Task: estimate the r2SCAN+rVV10 result for C5H3Br2N [Fmm2].
Answer: calculated band gap 3.63 eV

Q: What does r2SCAN give for α-silver gallium oxide [R-3m] (remark: doubtful)?
A: The hole mass (harmonic mean over directions) is 0.710 m_e.

Q: What does MS0 give for HfO3 [Cmcm] (biaxially strained by +0.5% in the (010) plane)?
A: The calculated band gap is 3.99 eV.

Task: estimate the r2SCAN result for PdAu2In2 [P-3m1].
Answer: density of states within about 0.2 eV of the Fermi level 0.356 states/eV per atom

Q: What does r2SCAN+D3(BJ) give for C2I4O2Pt2 [C2/c] (at a pressure of 1 GPa)?
A: The longest distance from I to its first shell of neighbours is 2.650 Å and the change in volume is -8.088 %.

Q: What does TASK give for Cu2CdGeS2Se2 [C2]?
A: The hole mass (harmonic mean over directions) is 0.419 m_e.

Task: estimate the r2SCAN result for RuIrAg3Al5 [Cm].
Answer: density of states within about 0.2 eV of the Fermi level 0.300 states/eV per atom

Q: What does LDA give for PbZrN2 [R-3m]?
A: The lowest optical phonon at the zone centre (negative if imaginary) is 45.64 cm⁻¹.